DFT results

W3Ti (space group Ama2), on the lattice of W3Mo | r²SCAN | calculated band-gap energy: 0.00 eV
InTl3K2Br6 (space group C2, #5) | PBEsol | formation energy: -1.18 eV atom⁻¹
TaWSi2 (space group P-6m2, #187) | BEEF-vdW | formation energy: -0.15 eV atom⁻¹
Ta2Si3C5 (space group P3m1, #156), uniaxially strained by -0.75% along [0001] | r²SCAN | cell parameter a: 3.189 Å | c-axis length: 13.44 Å | theoretical density: 7.099 g/cm^3 | average nearest-neighbor distance: 1.934 Å | d_min(Si–first shell): 1.888 Å | longest Si–neighbour distance in the first coordination sphere: 1.963 Å
AlAuS2 (space group I-42d, #122) | PET-MAD-S 1.6+D3(BJ) (machine-learned potential) | highest phonon frequency at q = 0 for the cell used in the calculation: 449.0 cm⁻¹
AlRh2Si (space group P4/mmm) | optPBE-vdW | atomic volume: 13.5 Å³/atom
ordered Zn0.5Hg0.5TiO3 (space group R3, #146), uniaxially strained by -1.2% along [0001] | r²SCAN | cell parameter a: 5.217 Å | c-axis length: 14.17 Å | theoretical density: 6.825 g/cm^3 | average nearest-neighbor distance: 1.934 Å | d_min(Ti–first shell): 1.882 Å | longest Ti–neighbour distance in the first coordination sphere: 2.087 Å
ordered YTe0.5Se0.5 (space group R3m, #160), uniaxially strained by -1.5% along [11-20] | r²SCAN | DOS near EF (about ±0.2 eV): 0.181 states/eV per atom | elastic strain energy: 1.699 meV per atom | applied uniaxial stress (σ > 0 for tension): -1.362 GPa